At the MACE-MPA-0 (machine-learned potential) level, ordered Hf0.8Zr0.2C (I4/m) shows a B0 of 284 GPa. At the MACE-MPA-0 (machine-learned potential) level, Fe5B2Ge (I4/mcm) shows a B0 of 193 GPa. At the MACE-MPA-0 (machine-learned potential) level, Fe10B4GaGe (I422) shows a B0 of 191 GPa. At the N12 level, InAgMg2Se4 (I-42m) shows a B0 of 48 GPa. According to vdW-DF2, ordered AlP0.5Sb0.5 (Pmn2_1) has a B0 of 54 GPa. At the GFN1-xTB (tight binding) level, ordered PbSe0.25Te0.5S0.25 (Cmmm) shows a B0 of 98 GPa. At the MACE-MPA-0+D3(BJ) (machine-learned potential) level, ordered Ga0.2Al0.8As0.4Sb0.6 (R3m) shows a B0 of 66 GPa. At the PET-OMat-S (machine-learned potential) level, CuYMgP2 (P3m1) shows a B0 of 67 GPa.